Simulation summary

1. gas-phase reaction AlH3 → AlH + H2: transition-state theory on PBE0-D3(BJ) (remark: not checked against measurements) log10 of the high-pressure rate constant in s⁻¹ (200 °C) -13.9, log10 of the high-pressure rate constant in s⁻¹ (300 °C) -9.0, log10 of the high-pressure rate constant in s⁻¹ (400 °C) -5.5